DFT results

| crystal | space group | system | method | remark | result |
|---|---|---|---|---|---|
| Sn⁺ + O dissociation channel of isolated SnO⁺ | - | - | ωB97M-V//ωB97X-D3(BJ) | not checked against measurements; unsure, as CCSD(T) disagrees | ΔE of dissociation at 0 K 2.84 eV |
| TiAl | P4/mmm | Ti randomly substituted for Al, Al-site fraction 24%, overall site fraction 11.8/100 | PBEsol | - | crystal density 4.13 g/cm^3; (V − V_perfect)/V_perfect at equal number of lattice sites (uncertainty ≥ 0.5 pp) 1.6 % |
| Ta2N | P-3m1 | randomly distributed N vacancies, N-site fraction 9%, overall site fraction 3.0/100 | r²SCAN on PBEsol geometries | - | g(EF), electronic density of states per atom at the Fermi level 0.43 states/(eV atom) |
| free-standing HfO2 slab (parent phase: tetragonal P42/nmc, orientation: (100), cation layers: 8) | - | 1 adsorbed NH3 per face per 37 Å² surface unit cell, indices based on a 3.6 × 3.6 × 5.2 Å unit cell | r²SCAN+rVV10 | not checked against measurements; it may have no barrier to the lower form; only metastable | mean NH2–cation bond distance for surface NH2 with 1 cation neighbour 2.10 angstrom; mean Bader charge of surface μ_1-NH2 -0.61 e; avg. bond length of surface O (CN = 3) 2.10 angstrom; mean Bader charge of 3-coordinate oxygen at the surface -1.30 e; mean cation–OH bond distance for 2-fold coordinated OH at the surface 2.18 angstrom; avg. OH Bader charge (at the surface, bound to 2 cations) -0.72 e |
| α-quartz SiO2 | - | Ir incorporated on the Si sublattice, charge 0, spin 3/2, about C1 symmetry, nucleus: O with 1 Si at 1.61 Å and 1 Ir at 1.84 Å, 1.84 Å from the atom with the most spin | DD-PBE0 on HSE06 geometries | - | isotropic ¹⁷O HFCC -10.9 MHz; electron–nuclear dipolar coupling constant T for ¹⁷O (A∥ = A_iso + 2T) 7.00 MHz; ¹⁷O quadrupole coupling constant -5.32 MHz; atomic spin population (Voronoi partitioning) 0.246 electrons |
| the reaction Ir(MeCp)(cod)* → Ir(cyclo[CCH2CH2CHCHCH2CH2CH])(MeCp)* + H* on Ir(111) precovered with 5.6 NH per nm² | - | 1.61 nm² cell, cod: 1,5-cyclooctadiene | r²SCAN+rVV10//rev-vdW-DF2 | the same calculation in rev-vdW-DF2 missed its lab check on clean surfaces' barriers; the layer has a lower arrangement that the search missed; the search may have missed a lower arrangement of the layer; it binds differently on the clean surface; the clean surface's value is doubtful | transition-state energy relative to that on the clean surface, both referenced to the gas phase 1.17 eV |
| Si3N4 on polar Al0.25Ga0.75N surfaces | - | N atom (bonded to 1 Si at 1.90 Å and 3 Ga at 1.97 to 2.12 Å; 5.1 Å from the defect's centre; 0.6 Å into the Al0.25Ga0.75N from the interface at the N face (000-1) of Al0.25Ga0.75N) at an N vacancy (charge +1; 1.4 Å into the amorphous Si3N4 from the interface at the N face (000-1) of Al0.25Ga0.75N) in a stack | PBEsol ΔSCF on HSE06 geometries | atoms' shifts narrowly missed their lab check; one small model of the interface; atoms move off their sites | N 1s CLS vs. the same atom with the defect absent 1.58 eV; initial-state contribution to the N 1s core-level shift relative to the same atom without the defect 1.66 eV; screening part of the defect-induced N 1s core-level shift (same atom, with vs. without the defect) -0.08 eV |
| Ti at the Σ13 (320)[001] symmetric tilt grain boundary in fcc Cu | - | one solute atom per 0.69 nm² | PBEsol | only its sign in r2SCAN was checked against measurements | Rice-Wang change in work of separation per solute atom, solute left in its as-cleaved position (negative if embrittling) 0.87 eV |
| Au | Fm-3m | Cr on Au's site | PBEsol | - | m_loc (solute) 3.5 μ_B; defect-induced magnetic moment change ΔM 4.2 μ_B |
| otherwise H-covered 4H-SiC(0001) with bilayer steps | - | reaction SiCl4(g) → SiCl3* + Cl* (dissociative adsorption) at two neighbouring atoms of a step's edge (bare C and bare C), 2.62 nm² cell | transition-state theory on rev-vdW-DF2//r²SCAN+rVV10 | r2SCAN+rVV10 missed its lab check on barriers; a spin crossing wasn't calculated | log10 of the number of barrier crossings per second per free site from the gas at 1 Torr, 1100 °C -2.6; log10 of the number of barrier crossings per second per free site from the gas at 1 Torr, 1350 °C -1.9; log10 of the number of barrier crossings per second per free site from the gas at 1 Torr, 1600 °C -1.4 |
| amorphous In-Ga-Zn oxide (In:Ga:Zn = 1:1:4) | - | O atom (bonded to 4 Zn; 2.48 Å from the defect) at an O vacancy (charge +2; the missing O was bonded to 1 In and 3 Zn; nearest metals Zn at 1.9 Å, Zn at 2.1 Å, In at 2.2 Å, Zn at 2.5 Å and Zn at 3.6 Å) | LAK on r²SCAN geometries | such values missed their lab check; a learned potential made the glass | ¹⁷O C_Q 1.81 MHz |
| gas-phase reaction GaCl2(acac) → GaCl(acac) + Cl | - | acac: acetylacetonato | a collision-limit estimate on ωB97M-V//PBE0-D3(BJ) | not checked against measurements | log10 of the upper limit to the high-pressure-limit rate constant (s⁻¹) at 200 °C -30.9; log10 of the upper limit to the high-pressure-limit rate constant (s⁻¹) at 300 °C -22.5; log10 of the upper limit to the high-pressure-limit rate constant (s⁻¹) at 400 °C -16.5 |
| amorphous InGaZnO4 with 6.9 OH/nm² | - | reaction O-H* + Hf(NMe2)4 → O-Hf(NMe2)3* + HNMe2 (first ligand exchange), A = 1.16 nm² per surface cell | rev-vdW-DF2//r²SCAN+rVV10 | not checked against measurements; one patch of a glass that a learned potential made | reaction energy after desorption of the gaseous product, relative to the separated reactants -1.41 eV; overall reaction energy at the best site found, separated reactants to separated products -2.09 eV; reaction energy to the adsorbed product state, referenced to the separated reactants, before desorption -2.22 eV; E_des of the gaseous product 0.81 eV |
| adsorbate-free m-ZrO2(-111) | - | reaction Zr* + TiF4(g) → [1 Ti in Zr's place]* + ZrF4(g) at a top Zr atom (originally bonded to 6 O), surface area of 1.33 nm² per cell | ωB97M-V//r²SCAN+rVV10 | not checked against measurements | reaction energy for the conversion step 0.88 eV |
| capture of a free electron by vapor-phase TaCl2(OH) with dissociation to TaCl2⁻ + OH | - | - | PBE0-D3(BJ)//ωB97X-D3(BJ) | not checked against measurements; a ground state's spin is unsure | reaction threshold energy from thermochemistry at 0 K 3.90 eV |
| isolated slab of 13 cation layers cleaved from bulk α-Al2O3 (corundum, R-3c) along the (10-10) plane | - | bare slab, Miller indices for a 4.8 × 4.8 × 13.0 Å cell | r²SCAN+rVV10 | not checked against measurements | mean cation–anion bond length in cation layer 1 (numbered from the surface, average of the two faces) 1.806 angstrom; mean cation–anion bond length in cation layer 2 (numbered from the surface, average of the two faces) 1.876 angstrom; mean cation–anion bond length in cation layer 3 (numbered from the surface, average of the two faces) 1.890 angstrom; mean cation–anion bond length in cation layer 4 (numbered from the surface, average of the two faces) 1.897 angstrom; mean cation–anion bond length in cation layer 5 (numbered from the surface, average of the two faces) 1.901 angstrom; mean cation–anion bond length in cation layer 6 (numbered from the surface, average of the two faces) 1.900 angstrom |